compound  space group  case  theory  remark  maximum directional κL at 300 K from the r2SCAN+U phonon Boltzmann transport equation [W/mK]  directionally averaged isotopically pure lattice thermal conductivity κ_lat at 300 K from the Boltzmann transport equation with r²SCAN+U [W/mK]  r2SCAN+U phonon thermal conductivity in the a direction at 300 K from Boltzmann transport theory [W/mK]  lattice contribution to the thermal conductivity along b at 300 K (Peierls–Boltzmann equation, r2SCAN with a Hubbard U correction) [W/mK]  κL along c at 300 K (r2SCAN+U, phonon BTE) [W/mK]
LaMoO₃  No. 62  temperature: 300  r²SCAN+U  without scattering by spins  5.43  5.31  5.29  5.06  5.43
Ti₂VO₄  No. 12  temperature: 300  r²SCAN+U  without scattering by spins  21.99  19.35  14.56  20.94  21.88
Dy₂MnTcO₆  No. 14  temperature: 300  r²SCAN+U  without scattering by spins  2.97  2.83  2.83  2.97  2.68